formula, space group, system, functional, effective mass of electrons [m₀]
triclinic C12H16Cl4N2O6Pt, "P-1, #2", at 2 GPa, r2SCAN+SOC, 1.80
monoclinic Cd6S2SeTe3, "Cm, #8", +2% biaxial strain parallel to (001), AM05, 0.06
CBrN, P4/nmm, -, r2SCAN+D3(BJ), 0.73
triclinic C12H24N2S2, "P-1, #2", at 3 GPa, rVV10, 3.17